Computed values

V$_2$AlC in #194, germanium dopant on a vanadium site (Ge$_\text{V}$) / r²SCAN / μ(Ge): 0 μB / relaxation volume ΔV$_{rel}$: 2.8 Å³ / minimum Ge-C distance: 2.17 angstrom / minimum Ge-Al distance: 2.69 angstrom